Calculated properties

According to r2SCAN+rVV10 on rescaled rev-vdW-DF2 geometries, a layer of N adatoms on Co/Si-terminated CoSi(100) (θ_N = 5.1 atoms/nm²) (remark: the same calculation in rev-vdW-DF2 missed its lab check on pure metals; the slab may have a lower magnetic state; the clean slab may be magnetic; metastable, as a structure with two adatoms bonded lies lower) has an E_ads per N atom vs. gas-phase NH₃ − (3/2) H₂, negative when exothermic of 1.00 eV.
According to RPBE on rescaled rev-vdW-DF2 geometries, N-adlayer-covered stepped Ru(10-15) (θ_N = 9.9 atoms/nm²) (remark: the same calculation in rev-vdW-DF2 missed its lab check on pure metals; metastable, as a structure with two adatoms bonded lies lower) has an E_ads per N atom vs. gas-phase NH₃ − (3/2) H₂, negative when exothermic of 0.68 eV.
At the BEEF-vdW on rescaled rev-vdW-DF2 geometries level, N-adlayer-covered stepped Rh(211) (θ_N = 5.6 atoms/nm²) (remark: the same calculation in rev-vdW-DF2 missed its lab check on pure metals; metastable, as a structure with two adatoms bonded lies lower) shows an E_ads per N atom vs. gas-phase NH₃ − (3/2) H₂, negative when exothermic of 0.71 eV.